With transition-state theory on r2SCAN+rVV10 (no better than guessing on published processes), we obtain for the initial uptake of tetrakis(tert-butoxo)hafnium after the inhibitor 3-hexyne (100 Pa; a layer with a one-molecule gap in each cell wherever it stays) on clean Cu(111) vs. a-Si₃N₄, σ(NH₂) = 4.3 nm⁻², σ(NH) = 4.3 nm⁻² (precursor at 10 Pa) (remark: this method missed its lab check on sticking probabilities; first steps on ideal surfaces, not a film's selectivity; one patch of a glass that a learned potential made; the slab has a lower form; this approach missed its lab check on selectivity; uptake on Cu(111) is rough) a log10 of the ratio of the uptake rate on Cu(111) to that on Si₃N₄ at 250 °C of -13.8 and a log10 of the ratio of the uptake rate on Cu(111) to that on Si₃N₄ at 350 °C of -11.3.